First-principles data

## chromous chloride (Pnnm, No. 58)
r²SCAN+U+rVV10 results
maximum atomic magnetic moment μ_max: 3.43 Bohr magnetons
net magnetization: 0.00 T
FM stabilisation energy against the most favourable competing order: -5 meV per magnetic atom
experimental value: ordered moment = 3.86 μB (distorted rutile, for Cr)

## BaBi2MgMn (Pnma, No. 62)
DFT (r2SCAN) results
maximum atomic magnetic moment μ_max: 4.28 Bohr magnetons
net magnetization: 0.00 T
FM stabilisation energy against the most favourable competing order: -174 meV per magnetic atom

## La2CuTiO6 (P21/c)
DFT (r2SCAN) results
maximum atomic magnetic moment μ_max: 0.67 Bohr magnetons
net magnetization: 0.00 T
FM stabilisation energy against the most favourable competing order: -5 meV per magnetic atom

## H3KMn (Pm-3m, No. 221)
DFT (r2SCAN) results
maximum atomic magnetic moment μ_max: 3.76 Bohr magnetons
net magnetization: 0.00 T
FM stabilisation energy against the most favourable competing order: -129.4 meV per magnetic atom